First-principles data

formula & space group & case & theory & H₂O adsorption energy (RPA) [eV] \\
\hline
Mg₄HfS₆ & C2/m & (110) surface plane, sites: 1 & the study of adsorption in the RPA (on RPBE's orbitals and r2SCAN's structures) & -0.98 \\